Computed values

According to r2SCAN meta-GGA, Ta2Si3 (#12) has a mean bond length at the Si site for 12-fold coordination of 2.780 Å.
At the PBEsol+DMFT level, SrCaVO3 (#13) (2/2 superlattice) (remark: not the ground state) shows a max. long-lived d moment (PM state) of 2.925 μB and a largest instantaneous d-shell moment m_inst of 3.002 μB.